[HSE06] Fr2ThI6 (P-3m1): formation energy per atom = -1.66 eV/atom
[PBEsol] CaGeTe2 (Pm), aluminum at the germanium position (AlGe), site fraction 1/8: calculated gap between the highest occupied and lowest unoccupied levels = 0.000 eV